Calculated properties

Task: estimate the PET-OMat-S (machine-learned potential) result for tetragonal PtCoCu6 in P4/mmm ((001) plane strained biaxially by +2.4%).
Answer: volume 12 Å3/atom

Q: What does r²SCAN give for orthorhombic CuGa2Te4 in Ama2?
A: The volume is 29 Å3/atom.

Q: What does PBEsol give for monoclinic BeCuGaSe3 in Cc ((001) biaxial strain, ε∥ = +1%, ε⊥ = 0)?
A: The effective mass of electrons is 0.11 m_0.

Task: estimate the r²SCAN result for cubic antiperovskite Ca3GeO in Pm-3m.
Answer: optical transition energy (median) 2.334 eV